Simulation summary

Formula  Symmetry  System  Theory  Remark  Result
amorphous oxide of In and Zn in the atomic ratio 1:3  -  O atom (bonded to 1 In and 3 Zn; 3.77 Å from the defect) at interstitial H (charge -1; as a hydroxyl; nearest metals In at 2.4 Å, In at 2.5 Å, Zn at 2.6 Å, Zn at 2.8 Å and In at 3.0 Å)  r2SCAN  not checked against measurements; a learned potential made the glass; it may ionize in a larger cell; metals trap two of the electrons, and in HSE06 such forms are almost never as stable as charge +1; without the cell's charged background, about 0.2 eV higher per unit of positive charge; with the core hole its sign may differ  ΔE_B(O 1s, initial state) with respect to the pristine-film O average -0.01 eV; defect-induced initial-state shift in the O 1s binding energy of the same atom 0.04 eV
fluorinated β-Ga2O3(010), with 11.6 F per nm²  -  ligand transfer F* + NbCl5 → Cl* + NbFCl4, which hands Cl to a top Ga atom (originally bonded to 3 F and 2 O), 1.37 nm² cell  r2SCAN+rVV10  not checked against measurements; the surface is metastable, as it has a lower form  energy of the most strongly bound state found relative to the separated reactants -2.68 eV
zinc blende BN  -  antisite N on the B sublattice (N_B), net spin moment: 0 μB for charge +2, 1 μB for charge +1  HISS  such values missed their lab check  reorganization energy in charge state +2, from the optimized geometry of charge state +1 1.73 eV; dimensionless Huang–Rhys coupling constant S for the defect relaxing in charge state +2 from its charge +1 geometry 18; energy of the effective phonon mode at charge +2, 1D configuration coordinate for the +2/+1 transition 93 meV; reorganization energy in charge state +1, from the optimized geometry of charge state +2 3.48 eV; dimensionless Huang–Rhys coupling constant S for the defect relaxing in charge state +1 from its charge +2 geometry 40; energy of the effective phonon mode at charge +1, 1D configuration coordinate for the +2/+1 transition 85 meV
β-Si3N4(0001) with surface densities of 6.0 nm⁻² for NH2 and 6.0 nm⁻² for NH  -  band of the Ru-C stretch of CH bonded to two C and Ru (2 modes per cell) at the reacting site after the step N-H* + RuCp2 → N-Ru(C5H5)* + CpH, lateral cell size 1.5 nm²  PBEsol  such values missed their lab check in r2SCAN+rVV10; the product may have lower forms; less sure, as it couples to atoms that were held  intensity-weighted band center in the harmonic approximation 457 cm^-1
4H-SiC  P63mc  vanadium (V, which isn't a vacancy) on Si's site next to interstitial H, 4H polytype, charge +1, spin 1/2, on the quasi-cubic site of Si, about C1 symmetry, nucleus: C with 3 Si at 1.87 to 1.91 Å and 1 V at 1.89 Å, 1.89 Å from the atom with the most spin  HSE06  -  isotropic HFCC for ¹³C -17.2 MHz; anisotropic ¹³C HFC A_aniso (A∥ = A_iso + 2A_aniso) -1.86 MHz; Voronoi atomic spin population ρ -0.043 electrons; N_s↑ − N_s↓ in the atom's PAW sphere -0.003 electrons; local p-channel spin population (PAW-sphere projection) -0.031 electrons
AlSb (space group F-43m) doped with Ge to 1.1×10²¹ cm⁻³ (6.25% substitution of Sb)  -  periodic dopant array, charge state q = 0, cell fixed to the undoped r2SCAN+rVV10 lattice, no SOC  LAK on r2SCAN geometries  not checked against measurements  rigid-band Fermi energy measured downward from the valence band edge of the dopant-free host at matched hole density 0.281 eV; D(E_F) for rigid bands of the pure host at matched hole density 6.1e+21 per eV per cm³
interstitial H near the interface of nitrided SiO2 on the polar faces of 4H-SiC  -  4.7 Å into the 4H-SiC from interface 2, the C face, (000-1), of 4H-SiC against nitrided SiO2, bonded to 1 C at charge +1, bonded to 4 Si at charge -1  HSE06  one site in one model; this method missed its lab check  a_iso (1H, atom with the most spin, q = 0) 1051.1 MHz
gallium aluminum arsenide (Ga7AlAs8)  F-43m  Zr substituting for Ga (Zr_Ga), ordered-alloy host, Wyckoff position 24g, coordinated by 4 As atoms (mean bond length 2.46 Å)  HSE06  this method missed its lab check  upper limit of the stable charge-state range 1 e; lowest stable net charge 0.00 e
amorphous oxide of In and Zn in the atomic ratio 2:1  -  In atom (bonded to 5 O; to 4 O without the defect; 3.77 Å from the defect) at an O vacancy holding one H (charge -1; as H on metal; the missing O was bonded to 3 In and 1 Zn; nearest metals In at 1.8 Å, In at 2.3 Å, Zn at 2.7 Å, In at 3.7 Å and In at 3.8 Å)  LAK on r2SCAN geometries  such values missed their lab check, which had only other elements; a learned potential made the glass; it may ionize in a larger cell; metals trap two of the electrons, and in HSE06 such forms are almost never as stable as charge +1  indium-115 quadrupolar coupling C_Q -300 MHz
diffusion of the pair of substitutional S and a vacancy on Al sites along the coincidence interface of Al3Sc(111) with two sheets of graphene  -  supercell with 3:16 surface unit cells, rotation angle 30°, in-plane strains in graphene of 1.8% and 1.8%  r2SCAN+rVV10  the same calculation in r2SCAN missed its lab check; an idealized interface  E_m along [10-1] 1.56 eV; E_m along [-12-1] 1.56 eV; minimum migration barrier over directions, relative to the bulk value 0.15 eV; migration barrier in the easiest direction minus the bulk's, plus the segregation energy -2.05 eV
amorphous In-Ga oxide (In:Ga = 1:5)  -  In atom (neighbours O at 2.16, 2.17, 2.22 and 2.23 Å; nearest metal Ga at 3.14 Å; 4.79 Å from the defect) with the most spin in its sphere at an O vacancy holding one H (charge 0; as H on metal; the missing O was bonded to 1 In and 2 Ga; nearest metals Ga at 1.9 Å, In at 2.2 Å, Ga at 2.3 Å, Ga at 3.1 Å and Ga at 3.5 Å)  HSE06 on r2SCAN geometries  a learned potential made the glass; this form is never the stable one in HSE06  N_s↑ − N_s↓ in the atom's PAW sphere 0.137 electrons; l = 1 projected spin population in the atom's PAW augmentation sphere 0.072 electrons; local d spin magnetization in the PAW sphere 0.009 electrons
gas-phase reaction AlMe2(SiH3) → AlMe2 + SiH3  -  -  a collision-limit estimate on r2SCAN-D4//PBE0-D3(BJ)  not checked against measurements  log10 of an upper bound on the high-pressure rate constant in s⁻¹ at 200 °C -12.7; log10 of an upper bound on the high-pressure rate constant in s⁻¹ at 300 °C -7.4; log10 of an upper bound on the high-pressure rate constant in s⁻¹ at 400 °C -3.7